First-principles data

crystal & symmetry & functional & remark & mean distance from Mg to its 10 nearest neighbours [Å] & mean distance from Cd to its 10 nearest neighbours [Å] \\
\hline
Ba3MgCd3Au4 & Cm & DFT (r2SCAN) & - & 3.197 & 3.244 \\
Li4MgCdCo2N4 & Pm & DFT (r2SCAN) & not the ground state & 2.395 & 2.459 \\